Computed values

Formula	Symmetry	Functional	Remark	Formation energy per atom [eV atom⁻¹]
Co2Ag3Cu	P3m1	HSE06 hybrid DFT	doubtful: it includes the strain energy of another functional's geometry	0.2
tetragonal PtW4Ta5	P4/mmm, No. 123	DFT (PBEsol)	-	-0.2
TaMo2S3Se3	Cm	rVV10	-	-0.8
monoclinic In3Au6Sb2	P2_1/c, No. 14	r2SCAN meta-GGA	-	-0.1